Calculations on the Zr–Zn complex (Zr_Al–Zn_Al) in corundum (alumina) (charge +1, spin 1/2, about C1 symmetry, nucleus: Al with 6 O at 1.85 to 1.96 Å, 1.93 Å from the atom with the most spin) with DFT-HSE06 (remark: the isotropic part lacks core polarization) yield an isotropic hyperfine parameter a for ²⁷Al of -14.6 MHz and a ²⁷Al anisotropic hyperfine constant b (A∥ = a + 2b) of 0.87 MHz.
With DD-PBE0 on HSE06 geometries, we obtain for the Sc–O complex (Sc_Al–O_N) in 2H-aluminum nitride (charge 0, spin 1/2, about C1 symmetry, nucleus: Al with 4 N at 1.87 to 1.90 Å, 5.31 Å from the atom with the most spin) (remark: the isotropic part lacks core polarization) an isotropic hyperfine parameter a for ²⁷Al of 28.1 MHz and a ²⁷Al anisotropic hyperfine constant b (A∥ = a + 2b) of 1.62 MHz.